First-principles data

crystal; system; theory; remark; result
the reaction SiClN(C(CH3)(NCH(CH3)2))(CH(CH3)2)* → SiN(C(CH3)(NCH(CH3)2))(CH(CH3)2)* + Cl* on Si-terminated CoSi2(111); -; harmonic transition-state theory on RPBE//rev-vdW-DF2; the saddle is mainly another motion than the bond's breaking; "log10(k_1/s⁻¹), forward step, T = 200 °C 4.4; log10(k_1/s⁻¹), forward step, T = 300 °C 5.8; log10(k_1/s⁻¹), forward step, T = 400 °C 6.8; 300 °C reverse rate constant per site at unit coverages, log10(k/s⁻¹) 1.6"
Si; defect pair of an interstitial Fe atom and a B substitutional, charge 0, spin 3/2, about C3v symmetry, nucleus: Si with 4 Si at 2.36 to 2.47 Å and 1 Fe at 2.41 Å, 2.41 Å from the atom with the most spin, mean of 3 alike; HSE06; -; "spin density integrated over the atom's Voronoi cell 0.055 electrons; spin-up minus spin-down s occupation in the atom's PAW sphere 0.002 electrons; l = 1 component of the spin population in the atom's PAW sphere 0.025 electrons; integrated d spin density inside the atomic PAW sphere -0.003 electrons"
isolated system of one neutral scandium atom and one neutral strontium atom; state: lowest found, energy reference: free atoms; scalar-relativistic CCSD(T); not checked against measurements; "pair potential V(r) at r = 0.9 Å 209.0 eV; pair potential V(r) at r = 1 Å 137.8 eV; pair potential V(r) at r = 1.1 Å 93.17 eV; pair potential V(r) at r = 1.2 Å 64.07 eV; pair potential V(r) at r = 1.3 Å 44.40 eV; pair potential V(r) at r = 1.4 Å 31.09 eV"
interstitial F at the asymmetric 70° grain boundary (10 -6 -4 1)/(8 -6 -2 -9) in hcp Ru; site ranked 1 of 79 from the most stable by a learned potential, 0.99 solute atoms per nm²; PBEsol; "not checked against measurements; the solute changed the boundary's structure"; segregation energy relative to the most stable bulk Ru site (negative = bound) -2.81 eV